{"compound": "Cs2AgCrCl6", "space_group": "P-3m1", "system": "+2% [11-20] uniaxial strain", "method": "DFT (r2SCAN)", "calculated band gap [eV]": 1.81}
{"compound": "dhcp aluminium", "space_group": "P63/mmc", "method": "r2SCAN+D3(BJ)", "remark": "doubtful", "mean Fermi velocity [10⁵ m/s]": 13.59}
{"compound": "BiSbSe2Br2", "space_group": "P21/m", "system": "on the lattice of BiSbSe2I2", "method": "GLLB-SC", "calculated smallest direct gap [eV]": 2.439}
{"compound": "B2 TaRu", "method": "RPBE", "energy of formation [eV per atom]": -0.27}
{"compound": "vanadium(IV) sulfide (VS2)", "system": "2D form, biaxially strained in plane by +2.4%", "method": "DFT (r2SCAN)", "spin polarisation near the Fermi level [%]": 10.36}
{"compound": "Sc6InN7", "space_group": "R-3m", "system": "pressure: 6 GPa", "method": "DFT (PBEsol)", "change in volume [%]": -2.674}
{"compound": "RbCs3BrICl2", "space_group": "P4/mmm", "method": "DFT (PBE)", "energy of formation [eV per atom]": -1.84}
{"compound": "Sn2GeTe3", "space_group": "P-3m1", "method": "DFT (PBE)", "volume [Å³ per atom]": 31.5}